First-principles data

formula, case, functional, remark, result
α-cristobalite SiO2(101) slab terminated by 4.9 single Si–OH groups per nm² of surface, "etch step (*O)Si(CH3)3 + H2O(g) → *OH + Si(CH3)3(OH)(g) (H2O breaking the last Si-O back bond), cell area 1.63 nm²", transition-state theory on HSE06-D3(BJ)//r2SCAN+rVV10 with a CCSD(T) cluster correction, r2SCAN+rVV10 missed its lab check on barriers, log10 of the elementary-step rate per free surface site in s⁻¹ from the gas at p = 1 Torr and T = 25 °C -20.6; log10 of the elementary-step rate per free surface site in s⁻¹ from the gas at p = 1 Torr and T = 250 °C -11.3; log10 of the elementary-step rate per free surface site in s⁻¹ from the gas at p = 1 Torr and T = 600 °C -6.3; log₁₀[k(25 °C)/s⁻¹] for reaction from the adsorbed complex -18.1; log₁₀[k(250 °C)/s⁻¹] for reaction from the adsorbed complex -5.1; log₁₀[k(600 °C)/s⁻¹] for reaction from the adsorbed complex 1.8
Zn(C2H5)F(a) → Zn(C2H5)(a) + F(a) on the Ir(111) facet, -, r2SCAN+rVV10//rev-vdW-DF2, this method puts whole depositions too far uphill, "reaction energy relative to isolated adsorbed species, without coadsorbate interactions 0.27 eV"